Calculated properties

Formula, Symmetry, Functional, Result
Zn2Be8Se7S3, P1, G0W0 with spin-orbit coupling, calculated band gap 4.19 eV
Zn2SeS, P-4m2, r2SCAN, V/N 21.1 Å³ per atom